## orthorhombic CaFeO<sub>3</sub>, (010)-oriented surface
DFT-r2SCAN results
surface energy: 1.21 J/m2